DFT results

formula & symmetry & system & method & remark & result \\
\hline
intermetallic Ba3Pd2 (110) & Pnnm, no. 58 & - & r²SCAN & - & work function Φ 2.31 eV \\
intermetallic Sc2Fe2RuAl (010) & Cmcm, no. 63 & - & r²SCAN & - & surface energy γ 1.64 J/m^2 \\
Mg2Al2Se5 & R-3m & - & r2SCAN+rVV10 & - & surface selenium vacancy formation energy 4.38 eV \\
ThCd8Cu16Si7Te32 & P-42m, no. 111 & - & HSEsol & - & volume 27.8 A^3/atom \\
YCI & C2/m, no. 12 & - & r2SCAN+rVV10 & - & ρ 5.14 g/cm3; formation energy ΔE_cp relative to the most competing phases -20 meV atom⁻¹; E_coh 5.56 eV per atom; electronic DOS g(E_F) 0.33 per eV per atom \\
lithium vanadium oxide (LiV3O4) & R-3m, no. 166 & - & r²SCAN & - & shear elastic modulus 68 GPa; Young's modulus E 178 GPa \\
actinium rhodium silicide (AcRhSi3) & Cmmm, no. 65 & - & r²SCAN & - & net spin moment 0.00 μB per atom \\
Zn2SnSiAs4 & I-4 & - & r²SCAN & - & volume 23.3 A^3/atom \\
Th2LaBaSb3Te & P4/mmm, no. 123 & - & r²SCAN & - & ρ 7.30 g/cm3; formation energy ΔE_cp relative to the most competing phases 110 meV atom⁻¹; E_coh 4.83 eV per atom; electronic DOS g(E_F) 0.41 per eV per atom \\
MoTaGeB2 & Pmmn, no. 59 & - & r²SCAN & - & shear elastic modulus 161 GPa; Young's modulus E 392 GPa \\
Ta2MnAl3 & P63/mmc & (10-11) surface & r²SCAN & - & surface energy γ 2.26 J/m^2 \\
intermetallic YNi2Zn3 & P6/mmm, no. 191 & - & r²SCAN & - & bulk modulus B_0 116 GPa \\
intermetallic CuAu3 (211) & I-43m, no. 217 & - & r²SCAN & - & surface energy γ 1.04 J/m^2 \\
RbAsSe2 & P21/c & - & r²SCAN & - & shear elastic modulus 7 GPa; Young's modulus E 18 GPa \\
niobium manganese silicide (Nb2Mn4Si5) & Ibam, no. 72 & (100) surface plane & r²SCAN & on (100), next to Mn and Nb & r2SCAN final-state (FS) energy of NH3 split into neighbouring adsorbates -0.59 eV \\
cesium calcium tin bromide (Cs3CaSn2Br9) & Pnma, no. 62 & interstitial H atom & the study of a defect (r2SCAN+rVV10, against HSE06's band edges) & - & E_f(H_i⁺, E_F = E_VBM) 0.53 eV; formation energy of the defect with the Fermi level at mid-gap, under growth conditions that favour it 1.56 eV \\
AlGaAgNaO4 (010) & Pc, no. 7 & - & r²SCAN & - & surface energy γ 1.05 J/m^2 \\
W2TaAl2LiN6 (133) & C222_1, no. 20 & - & r²SCAN & may be polar & surface energy γ 2.94 J/m^2 \\
ReMoMnSr2TlO12 & C2/c, no. 15 & - & r²SCAN & - & net spin moment 0.00 μB per atom \\
ThGdRb2O3N & Pm, no. 6 & - & r2SCAN+rVV10 & - & largest atomic magnetic moment 6.86 μB; net magnetization 0.00 T; min(E_non-FM) − E_FM -2 meV per magnetic atom \\
intermetallic Ta4Ir5Ga & P2/m, no. 10 & - & r²SCAN & - & bulk modulus B_0 279 GPa \\
lithium nickel gallium oxide (LiNi8Ga3O16) & Pm, no. 6 & - & r2SCAN+U & - & heat of formation -1.40 eV per atom \\
SrPtO3 & Pnma & - & r²SCAN & - & volume 12.5 A^3/atom \\
calcium aluminum oxide (CaAl2O4) & P2_1/m, no. 11 & - & derived from the study of a defect (r2SCAN, against HSE06's band edges), and from the study of self-trapping (r2SCAN, with the carrier's self-interaction removed) & - & ΔE for replacing h⁺ with H⁺ -0.83 eV \\